- orthorhombic Ba₂Ag₄Ga₃Al (C222), Cd_Ag center (site 1 of 3), 1 out of 12: DFT-PBEsol unit cell dimension a 6.387 Å, b-axis length 6.516 Å, lattice parameter c 10.89 Å, avg. dopant–NN distance (4 neighbors) 2.723 Å, change in average atomic volume 0.449 %
- tetragonal Sc₄RuCo₃ (P4/mmm), Ta_Sc center (next to 8 Co), 1 out of 16: DFT-PBEsol energy of substitution -0.16 eV
- tetragonal FeGaAl (I4mm), neutral Al_Fe center, 27-atom supercell: DFT (r2SCAN) (remark: doubtful) computed occupied-unoccupied gap 0.000 eV
- rhombohedral InGa₄N₂As₃(112̄0) slab (R3m), film 7.4 angstroms in thickness: HSEsol ionization potential 5.30 eV
- Y4TaN5 (I4), As substituting for N (6-fold site), 1 in 20: DFT (r2SCAN) electronic DOS in a window of about ±0.4 eV centered on the Fermi energy 0.233 states/eV per atom
- cubic ZrCoNiSn(110) slab (F4̄3m), film 11.0 angstroms in thickness: TM (remark: doubtful: it includes the strain energy of another functional's geometry) surface energy per unit area 1.84 J/m^2
- orthorhombic Ti₂VO₆ (Pnnm): hybrid DFT (HSE06) maximum atom-resolved spin moment 0.816 μB
- orthorhombic digallium trisulfide (Cmc2₁), 2D form, 1-layer: DFT (LDA) electron affinity (EA) 4.79 eV
- monoclinic MoNbAs₃ (C2/m), Si_As center (next to 3 Mo and 1 Nb), 1 out of 18: DFT (r2SCAN) unit cell dimension a 13.89 Å, b-axis length 3.300 Å, lattice parameter c 10.02 Å, avg. dopant–NN distance (4 neighbors) 2.546 Å, change in average atomic volume -0.681 %
- cubic Zn₃CuS₄ (P4̄3m): DFT (LDA) VRH shear modulus G 25.10 GPa, Young's modulus (Voigt–Reuss–Hill average) 68.79 GPa, excess enthalpy over a mechanical mixture of F4̄3m ZnS and F4̄3m CuS 46.88 meV per atom, Poisson's ratio ν_H in the Hill approximation 0.370, longitudinal sound speed in the polycrystalline material 5.268 km/s, shear sound speed (polycrystalline) 2.392 km/s
- tetragonal YIrPtSi₂(100) slab (P4/nmm), film 4.1 angstroms in thickness: hybrid DFT (HSE06) work function Φ 4.41 eV
- tetragonal HfCuGeSi(101) slab (P4/nmm), film 10.3 angstroms in thickness: DFT (LDA) (remark: doubtful: it includes the strain energy of another functional's geometry) surface energy per unit area 2.03 J/m^2